tetragonal LiBGeO<sub>4</sub> (#82) by WC => theoretical smallest direct gap 4.731 eV